First-principles data

With DFT (r2SCAN), we obtain for Al₅Ir₄Pt in P4/mmm an interband ε2 (3 eV) of 9.0 and an interband ε2 (5 eV) of 7.6.
With DFT (r2SCAN), we obtain for AsBaGaIr₂ in I4mm an interband ε2 (3 eV) of 12 and an interband ε2 (5 eV) of 6.8.